[DFT (r2SCAN)] V5C2 (space group C2/c), N interstitial: Eb of one added N atom = 2.70 eV, effective volume of one added nitrogen atom = 4.1 Å³, N-induced change in net cell magnetic moment (one atom added) = 0.00 μ_B
[the study of a defect (r²SCAN+rVV10, against HSE06's band edges)] rorisite (CaClF) (space group P4/nmm), interstitial H: defect formation energy at mid-gap under the most favorable growth conditions = 2.53 eV